{"compound": "MoP", "space_group": "P-6m2", "system": "W migration by the interstitial mechanism", "method": "optB86b-vdW on r²SCAN geometries", "remark": "not checked against measurements", "energy cost of the true interstitial over the most stable form, where it replaces a host atom on its site [eV]": 0.22}
{"compound": "Ga-Zn-O in the amorphous phase (Ga:Zn at. ratio 2:1)", "system": "O atom (bonded to 2 Ga and 1 Zn; 2.91 Å from the defect) at an O vacancy (charge +2; the missing O was bonded to 3 Ga; nearest metals Ga at 1.7 Å, Ga at 1.9 Å, Ga at 2.5 Å, Ga at 3.3 Å and Zn at 3.3 Å)", "method": "r²SCAN", "remark": "such values missed their lab check; a learned potential made the glass; includes a lasting rearrangement of the glass", "electric quadrupole coupling constant C_Q of the O-17 nucleus [MHz]": 5.70, "quadrupole asymmetry parameter η": 0.49}
{"compound": "zincblende Si0.5Ge0.5", "space_group": "No. 216", "system": "Hg-for-Si substitution (Hg_{Si}), an ordered alloy, charge -1, spin 1/2, about Cs symmetry, nucleus: Si with 4 Ge at 2.38 to 2.41 Å, 6.2 Å from the atom with the most spin", "method": "HSE", "remark": "sensitive to the k-mesh; the isotropic part lacks core polarization", "weakest principal silicon-29 hyperfine coupling [MHz]": -7.07, "median-magnitude eigenvalue of A(²⁹Si) [MHz]": -7.30, "²⁹Si HF tensor principal value Aii (largest in magnitude) [MHz]": -16.6}
{"compound": "amorphous InGaZnO4 with 6.9 OH per nm²", "system": "C atom (in C2H6GaO; bonded to 3 H and C) of the adsorbed product of the step O-GaEt2* + H2O → O-GaEt(OH)* + C2H6 (earlier: GaEt3 binds at O-H and loses Et as C2H6), coverage 0.86 per nm²", "method": "HSE06 ΔSCF on r²SCAN+rVV10 geometries", "remark": "not checked against measurements; one small patch, and a learned potential made the glass; the surface is metastable, as it has a lower form; the product may have lower forms", "C 1s core-level shift with respect to C bound to 3 H and one C in gas-phase triethylgallium [eV]": -0.74}
{"compound": "aluminum antimonide", "system": "Sc-for-Al substitution (Sc_{Al}), each chemical potential set to the energy per atom of the pure element", "method": "r²SCAN+rVV10 with HSE06 band edges", "remark": "not checked against measurements", "formation energy with the Fermi level at midgap [eV]": -0.28, "stable charge state q at midgap EF [e]": 0.00}
{"compound": "rutile tin dioxide", "system": "Ga-for-Sn substitution (Ga_{Sn})", "method": "DD-RSH-CAM", "magnitude of the Ga displacement from its lattice site for defect charge +1 [Å]": 0.28}
{"compound": "wurtzite GaN", "space_group": "P63mc", "system": "Ca on Ga's site next to F on N's site, in its lowest form at each charge", "method": "HSE", "remark": "not checked against measurements", "Ω_rel for q = -1 with EF at the valence-band maximum [Å^3]": 14.4, "charge-state -1 relaxation volume, Fermi level pinned to the conduction band edge [Å^3]": 8.3, "change in formation energy per unit tensile biaxial strain in the (001) plane for charge state -1 with the Fermi level at the valence band maximum [meV/%]": -166, "minimum ∂E_form/∂ε over orientations, uniaxial tension along [100] with lateral relaxation, charge state -1, Fermi level at Ev [meV/%]": -90, "max ∂E_form/∂ε for [100] uniaxial stress, tension positive, maximum taken over orientations, charge state q = -1, εF = VBM [meV/%]": -22}
{"compound": "(100) surface of β-ZrF4", "system": "ligand transfer F* + Al(CH3)3 → CH3* + AlF(CH3)2, which hands CH3 to a top Zr atom (originally bonded to 6 F; already with 1 CH3 in place of as many F), 1.54 nm² surface cell", "method": "RPBE//r²SCAN+rVV10", "remark": "not checked against measurements", "energy of the lowest-energy bound state located relative to the separated reactants [eV]": 0.17}